Simulation summary

scheelite-type barium molybdate(VI) (space group I4_1/a) | PBE+D3 (remark: of the electrons alone, at long wavelengths) | index of refraction 1.89 | optical birefringence 0.00752
klockmannite cupric selenide (space group P6_3/mmc), based on the r2SCAN crystal structure | LAK | calculated E_gap 0.00 eV